Formula  Space group  Functional  Magnetization M [Bohr magnetons per atom]
hexagonal NbSb  P6_3/mmc, no. 194  r2SCAN+rVV10  0.0